DFT results

[r2SCAN+rVV10] ZrMoTe4 in Cm, #8, 2D form, thickness of 2 layers: energy of cleavage = 0.41 J/m²
[DFT (r2SCAN)] Sn5GeSe6 in C2/m, (010) surface, 12.5 Å film: ionisation energy = 4.64 eV
[PET-OMat-S (machine-learned potential)] CsAuTe in Pmma, #51: ΔHf = -0.75 eV per atom
[BEEF-vdW] Fr2MoOCl5 in I4mm, #107, (100) facet, d_slab = 7.3 Å: total magnetic moment per atom = 0.11 μB per atom
[DFT (r2SCAN)] Sc4SbTe3 in C2/m, #12, I_{Te} center (site 1 of 2), 1 out of 18: unit-cell edge length a = 8.369 Å, lattice parameter b = 11.81 Å, cell length c = 4.163 Å, ⟨d⟩ from the doped site to its 6 NNs = 3.176 Å, lattice volume change on a per-atom basis = 0.537 %
[DFT-PBEsol] Au5Ag6Ga, slab model of the (001) surface, thickness ≈ 12 Å, indexed as {110} in the underlying tetragonal cell: calculated bandgap energy = 0.00 eV
[DFT-PBEsol] FeAlF6 in P-31c, #163, V_{Al}[0] center, 48-atom supercell: total magnetization of the cell = 27 μB, largest on-site spin moment = 3.466 μB
[hybrid DFT (HSE06)] Ta2WCN2 in P1, #1, S_{N} center (site 2 of 2), 1 out of 12: substitution energy = 3.49 eV